Simulation summary

At the r²SCAN level, Fe_Co in L21 AlCo₂Mn (sublattice concentration 1/16) shows a density of states within about 0.4 eV of the Fermi energy of 0.625 states/eV per atom, a spin polarisation of the electronic states near the Fermi level of 14.95 %, a net spin magnetic moment per cell of 36.64 Bohr magnetons and a largest single-site spin moment (m_max) of 2.916 Bohr magnetons.

At the r²SCAN+D3(BJ) level, tetragonal Ga₂In₆Sr [P4/mmm] shows a density of states within about 0.4 eV of the Fermi energy of 0.410 states/eV per atom.

At the PET-OMat-S (machine-learned potential) level, neutral Ti_As in cubic Ti₄As₃ [I-43d] (arsenic-rich, 28 atoms/cell) shows a defect formation enthalpy ΔHf of 4.66 eV.

According to r²SCAN, monoclinic Zn₅SSe₂Te₂ [Cm] has a me* of 0.13 m0.

According to r²SCAN, the (100) surface plane of tetragonal Zn₂Ag₂Ca [I4/mmm] (slab thickness = 8.2 Å) has an avg. NN distance rNN of 2.710 Å, a film thickness measured between the outermost atomic centers of 6.832 Å and a shortest interatomic distance of 2.526 Å.

According to GGA-PBEsol, the (010) surface plane of monoclinic AlCa₂GeAs [P2₁/m] (slab thickness = 8.5 Å) has an ionization potential (IP) of 3.61 eV.

At the PET-MAD-S 1.6 (machine-learned potential) level, neutral Zr_Sc (3-fold site) in rhombohedral ZrSc₈N₆ [R-3] (30-site supercell, all Δμ = 0 relative to the elemental phases) shows a defect formation enthalpy ΔHf of 0.36 eV.

At the rVV10 level, a neutral Se interstitial in NbMo3Se6Te2 [P3m1] (36-atom cell) shows a density of states within about 0.4 eV of the Fermi energy of 0.292 states/eV per atom.

At the r²SCAN level, tetragonal Co₈Ti [I4/mmm] (remark: doubtful) shows an atomic volume of 11.3 Å³/atom.

At the r²SCAN level, the (110) surface plane of cubic NiAgRb₂F₆ [Fm-3m] (slab thickness = 11.9 Å) shows a density of states within about 0.2 eV of the Fermi energy of 0.131 states/eV per atom, a spin polarisation of the electronic states near the Fermi level of 100 % and a largest single-site spin moment (m_max) of 1.274 Bohr magnetons.

At the GGA-PBEsol level, Mo substituting for Ti (site 1 of 2) in HfTi2Cr2N5 [R3m] (1 in 8) shows a lattice constant a of 3.025 Å, a c-axis length of 35.75 Å, an average distance from the impurity site to the 6 nearest atoms of 2.171 Å and a change in average atomic volume of 0.232 %.

At the PET-MAD-S 1.6 (machine-learned potential) level, neutral Va_C (site 4 of 5) in rhombohedral MoZr₂Hf₂C₅ [R3m] (30-site supercell, all Δμ = 0 relative to the elemental phases) shows a defect formation enthalpy ΔHf of -0.44 eV.

At the GGA-PBEsol level, neutral Va_Ga (5-fold site) in monoclinic Ga₉Pt₂Ca₃ [C2/m] (supercell of 28 atoms) shows a density of states within about 0.4 eV of the Fermi energy of 0.354 states/eV per atom.

According to r²SCAN, the (110) surface plane of tetragonal HfTa₄C₅ (tetratantalum hafnium pentacarbide) [I4/mmm] (slab thickness = 8.9 Å) has a density of states within about 0.2 eV of the Fermi energy of 0.246 states/eV per atom.

According to LDA, tetragonal Ga₂Fe₂YC [P4/mmm] has a density of states within about 0.4 eV of the Fermi energy of 0.706 states/eV per atom.

According to r²SCAN, hexagonal Au₄LaBa [P6/mmm] has an enthalpy of formation of -0.86 eV per atom.

According to SevenNet-l3i5 (machine-learned potential), orthorhombic Ni₂Cu₃Rh₃ [Amm2] has a transverse sound velocity vt of the polycrystalline aggregate of 2.347 km/s and an elastic Debye temperature θD of 338.0 K.

At the HISS level, N_S in luzonite (Cu₃AsS₄) (sublattice concentration 1/16) shows a density of states within about 0.4 eV of the Fermi energy of 0.236 states/eV per atom.

According to HSE, the (11-20) surface plane of rhombohedral HfMgAs₂ [R-3m] (slab thickness = 7.6 Å) has a calculated smallest valence-to-conduction band gap at the same k-point of 0.803 eV.

At the WC level, tetragonal Cu₄HfY [P4/mmm] shows a density of states within about 0.4 eV of the Fermi energy of 0.414 states/eV per atom.

At the r²SCAN level, monoclinic HgSn₄Cd₃Te₈ [C2/m] shows a density of states within about 0.4 eV of the Fermi energy of 0.300 states/eV per atom.

According to GGA-PBEsol, orthorhombic Al₅InSbAs₅ [Pmm2] has an atomic volume of 24.7 Å³/atom.

According to PET-OMat-S (machine-learned potential), TaMn4Cr [Amm2] has an enthalpy of formation of 0.00 eV per atom.

According to mBEEF, neutral Bᵢ in monoclinic MoNb₂Ta₅C₈ [C2/m] (32-site supercell, all Δμ = 0 relative to the elemental phases) (remark: doubtful: it includes the strain energy of another functional's geometry) has a defect formation enthalpy ΔHf of 2.52 eV.